| Formula | Symmetry | Functional | Remark | Energy relative to the Cmcm ordering [meV/atom] |
|---|---|---|---|---|
| Ba3ScAlO6 | No. 107 | vdW-DF2 | doubtful: it includes the strain energy of another functional's geometry | 40.92 |
| AgNCO | No. 6 | SOGGA | doubtful: it includes the strain energy of another functional's geometry | 56.83 |